First-principles data

Compound & Symmetry & Method & E$_{f}$ [eV atom⁻¹] \\
\hline
TlSbO$_{3}$ & #148 & optB86b-vdW & -1.33 \\